First-principles data

r2SCAN gives a free-standing 2D crystal of WVSSe₃ (in the unit cell of WMoSSe₃) a density of states within about 0.2 eV of the Fermi level of 0.600 states/eV per atom.

PET-OMat-S+D3(BJ) (machine-learned potential) gives NaLi5P2 (P3m1) a shear modulus (Hill average) of 33.48 GPa, a Young's modulus (Hill average) of 79.15 GPa, an elastic constant C11 of 99.73 GPa, an elastic constant C12 of 18.77 GPa, an elastic constant C13 of 14.20 GPa and an elastic constant C33 of 82.04 GPa.